{"formula": "ZnGeN2(11-20) slab", "sg": "R3m", "case": "9.7 Å film", "xc": "r2SCAN meta-GGA", "EA [eV]": 4.9}
{"formula": "rock-salt MgS(001) slab", "case": "5.2 Å film", "xc": "DFT (PBEsol)", "EA [eV]": 2.5}
{"formula": "Cd3HgTe4", "sg": "Cm", "case": "(010) surface, 11.5 Å film", "xc": "DFT-LDA", "EA [eV]": 4.1}
{"formula": "Ga2SeS", "sg": "P-3m1", "case": "2D sheet, 1 layer", "xc": "PBE+D3", "remark": "doubtful", "EA [eV]": 4.1}
{"formula": "costibite CoSbS", "sg": "Pmn21", "case": "(100) surface, 3.6 Å film", "xc": "r2SCAN meta-GGA", "EA [eV]": 4.6}
{"formula": "SrCaTi2O6(100) slab", "sg": "I-42m", "case": "10.9 Å film", "xc": "DFT (PBE)", "EA [eV]": 3.6}
{"formula": "AlN", "case": "thin film exposing the (11-20) face, about 11 Å thick", "xc": "HSE06@PBE", "EA [eV]": 2.5}
{"formula": "BiSbSe2Te", "sg": "R3m", "case": "2D sheet, 2 layers", "xc": "r2SCAN+rVV10", "EA [eV]": 4.7}
{"formula": "GeO2", "case": "(001) film, about 11 Å thick", "xc": "PBE+D3(BJ)", "EA [eV]": 6.0}
{"formula": "xenotime YPO4(110) slab", "case": "12.2 Å film", "xc": "PBE0", "EA [eV]": 1.7}
{"formula": "GaAlO3", "sg": "R-3", "case": "(0001) surface, 17.7 Å film", "xc": "DFT (PBE)", "EA [eV]": 2.7}
{"formula": "ilmenite-type MgSnO3(11-20) slab", "sg": "R-3", "case": "5.3 Å film", "xc": "revPBE+D3(BJ)", "EA [eV]": 4.5}
{"formula": "PbSb2Te4", "sg": "R-3m", "case": "2D sheet, 2 layers", "xc": "HSE06 hybrid DFT", "EA [eV]": 4.3}
{"formula": "AlAs", "case": "(10-10) film, about 14 Å thick, with N for the outermost As", "xc": "DFT (PBEsol)", "EA [eV]": 3.9}
{"formula": "rhombohedral MoS2", "case": "2D sheet, 2 layers", "xc": "DFT-LDA", "remark": "doubtful", "EA [eV]": 4.5, "expt.": "MoS2 (P63/mmc): electron affinity 4 eV"}
{"formula": "Ag3AuS2", "sg": "R32", "case": "(0001) surface, 11.0 Å film", "xc": "LAK", "EA [eV]": 4.9}